- Cu2HgSnSeS3 [Cm]: PBEsol atomic volume 21.7 Å^3/atom
- Zr4NiAg [P4/mcc], (101) surface, 8.2 Å film: r2SCAN surface energy 1.66 J/m²
- In6GaB3P4As6 [C2]: PBEsol (remark: doubtful: it relaxed to a cell whose proportions differ from the given one's by over 8%) enthalpy of formation 0.04 eV atom⁻¹
- Sc3HfCu2(110) slab [P4mm], 4.5 Å slab: MGGAC magnetization M 0.13 Bohr magnetons per atom
- LaScTiRuO6 [R3]: PBEsol (remark: doubtful: the cell and its end members may not have kept one structure) LaScTi2O6–LaScRu2O6 mixing energy (R3 endmembers as reference) -110.0 meV per atom
- TiSiO4 (titanium orthosilicate) [Cmmm], (010) face, 9.4 Å slab: r2SCAN calculated energy gap 0.97 eV
- SnSi4Ge4C [Cm]: r²SCAN+SOC (remark: doubtful: it includes the strain energy of another functional's geometry) enthalpy of formation 0.20 eV atom⁻¹
- Ni5Zn2As(100) slab [I4/mmm], 3.6 Å slab: r²SCAN+rVV10 surface energy 2.03 J/m²
- Ti4C2GeSn [P-6m2]: TM (remark: doubtful: it includes the strain energy of another functional's geometry) enthalpy of formation -0.90 eV atom⁻¹
- Au3Ag4Sn2 [C2/m]: PBEsol density of electronic states g(E) within roughly 0.2 eV on either side of the Fermi level 0.322 states/eV per atom, Voigt–Reuss–Hill shear modulus 24.18 GPa, VRH Young's modulus 67.78 GPa, Hill-averaged Poisson ratio 0.402, vL (polycrystal) 3.381 km/s, isotropic aggregate VS 1.372 km/s
- Cs2K2HgSb2 [R-3m]: PBEsol effective mass of electrons 0.28 m₀
- Sc2CoGa [Fm-3m], (110) surface, 4.5 Å film: r2SCAN (remark: not the ground state; doubtful: it includes the strain energy of another functional's geometry) surface energy 1.44 J/m²
- TiW2(001) slab [I4/mmm], 9.5 Å slab: HSE06 calculated energy gap 0.00 eV
- Pb2CdSTe2(11-20) slab [P-3m1], 10.8 Å slab: r²SCAN+SOC conduction band minimum below the vacuum level 3.97 eV
- Ba2SrNBi [P2/m], arsenic atom occupying a bismuth lattice site, substitution level 1/6: B3LYP calculated widest gap in the density of states around EF 0.872 eV, calculated ε(lowest unoccupied) − ε(highest occupied) 0.872 eV
- SrPdSb [P63/mmc]: r2SCAN length of lattice vector a 4.526 Å, c 9.290 Å
- La2Y6Ag3Au [I4mm]: SOGGA enthalpy of formation -0.28 eV atom⁻¹
- Sc4In2O(001) slab [I4/mmm], 15.1 Å slab: PBEsol surface energy 0.79 J/m²
- BaSrBiCl [Cm]: LAK hole conductivity effective mass (directional harmonic mean) 0.485 m₀
- SrHN(001) slab [Cmcm], 8.1 Å slab: LDA (remark: doubtful: it includes the strain energy of another functional's geometry) surface energy 0.44 J/m²
- Sc6WSi7 [C2/c], far configuration: PBEsol defect pairing energy (negative when pairing is favourable) -0.148 eV
- Y3RhPd2InSn2(110) slab [Amm2], 5.3 Å slab: PBEsol workfunction 3.60 eV
- MnB [Cmcm], Zr substituting for Mn, 1 in 12: PBEsol substitution energy E_sub 1.05 eV
- Rb2SrZn2S4 [C2/m]: HLE16 effective mass of electrons 0.46 m₀